- Ge vacancy near the SiO2/Si0.5Ge0.5(001) interface (Si0.5Ge0.5 strained to Si), at a depth of 4.9 Å in the Si0.5Ge0.5 from interface 1, with 2 Ge + 2 Si as nearest neighbors: HSE06 (remark: one site in one model; this method missed its lab check) defect level above the Si0.5Ge0.5 VBM for a change of charge from 0 to -1 with atoms frozen in the initial-state geometry 0.24 eV, ionic relaxation energy in charge state -1 after a vertical transition from charge state 0 0.17 eV, defect level above the Si0.5Ge0.5 VBM for a change of charge from -1 to 0 with atoms frozen in the initial-state geometry -0.09 eV, ionic relaxation energy in charge state 0 after a vertical transition from charge state -1 0.16 eV, 1D configuration coordinate offset ΔQ, charge states 0/-1 2.5 amu^½ Å